Simulation summary

| formula | space group | case | functional | remark | result |
|---|---|---|---|---|---|
| orthorhombic Zn₂PtTi(0 2 1) slab | Cmcm | - | r2SCAN | - | work function φ 4.42 eV |
| orthorhombic Bi₂SiO₅ | Cmc2₁ | - | the study of doping limits (r²SCAN, against HSE06's band edges) | - | depth of the n-type pinning level below the bottom of the conduction band 0.69 eV |
| monoclinic Sc₁₆NiCa₇Se₃₂ | C2/m | - | r2SCAN | - | ρ_calc 4.25 g/cm³; E_hull (compound itself excluded from the hull) 31 meV/atom; cohesive energy 4.91 eV atom⁻¹ |
| trigonal In₃₆MnTe₁₈Se₁₇ | P3m1 | - | r²SCAN+rVV10 | - | ρ_calc 5.65 g/cm³; E_hull (compound itself excluded from the hull) 48 meV/atom; cohesive energy 3.12 eV atom⁻¹; DOS at E_F 0.00 per eV per atom |
| trigonal Cd₂CaSb₂(0001) slab | P-3m1 | - | r²SCAN+rVV10 | - | specific surface energy 0.55 J/m^2 |
| triclinic Gd₂Ge₂O₇ | P1 | - | r2SCAN | the magnetic order is undecided | site magnetic moment (max.) 6.88 μB; μ_0M 0.00 T; ferromagnetic stabilization energy relative to the lowest competing magnetic order -1 meV per magnetic atom |
| orthorhombic Co₂Se₂ICl | Pmm2 | - | r²SCAN+rVV10 | - | interlayer sliding barrier 6.39 meV/Å^2; sliding energy barrier (higher value if there are two interlayer gaps) 6.39 meV/Å^2 |
| Si2BP | I-42d | - | r2SCAN | - | formation energy per atom -0.21 eV atom⁻¹ |
| Ca6SnO8 | Fm-3m | (100) surface | r2SCAN | with the H2O split | adsorption energy for H₂O bound to a cationic metal or metalloid centre -1.04 eV; ΔΔE_ads(H₂O − NH₃) at a metal/metalloid ion site -0.43 eV |
| monoclinic InCsP₂S₇ | C2 | - | HSE06 | - | net magnetization 0.00 Bohr magnetons per atom |
| HoNiAl | P-62m | (20-21) surface, no spin | r2SCAN | - | specific surface energy 1.52 J/m^2 |
| monoclinic Ga₇InBi₂₄O₄₈ | Cm | - | r²SCANh | - | cell volume per atom 15.6 Å^3/atom |
| orthorhombic AlMnY | Imma | - | r2SCAN | - | site magnetic moment (max.) 3.82 μB; μ_0M 0.00 T; Fermi-level spin polarization magnitude 0.00 %; ferromagnetic stabilization energy relative to the lowest competing magnetic order -59 meV per magnetic atom |
| orthorhombic SnPdSe₂ | Pmn2₁ | - | r2SCAN | - | formation energy per atom -0.41 eV atom⁻¹ |
| monoclinic LiGeF₅ | C2/c | - | HSE06 | - | calculated E_g 8.02 eV |
| cubic PdV₆Ge | Pm-3 | - | r2SCAN | - | net magnetization 0.00 Bohr magnetons per atom |